Simulation summary

With r2SCAN, we obtain for Si on N's site next to interstitial O in beta-Si3N4 [P63/m] (charge -3, on the N site with 3 Si at 1.73 to 1.74 Å) (remark: such values missed their lab check) an initial-state shift in N 1s core-electron binding energy (ΔCEBE) from its perfect-crystal value, for a single atom 2.8 Å from the defect center of -1.70 eV, a N 1s E_B(defective) − E_B(pristine), initial state only, single atom, 3rd highest value of 3 kinds of site at 2.9 Å from the defect centre of -2.19 eV, a nitrogen 1s initial-state chemical shift in binding energy, referenced to the perfect lattice, for the atom with the 2nd highest value among 3 distinct kinds lying 2.9 Å from the centre of the defect of -1.86 eV, an initial-state N 1s BE shift vs. pristine bulk (one atom at 2.9 Å from the defect center, highest-valued of 3 distinct environments there) of -1.51 eV, an initial-state shift in N 1s core-electron binding energy (ΔCEBE) from its perfect-crystal value, for a single atom 3.0 Å from the defect center of -2.28 eV and an initial-state shift in N 1s core-electron binding energy (ΔCEBE) from its perfect-crystal value, for a single atom 3.1 Å from the defect center of -1.30 eV.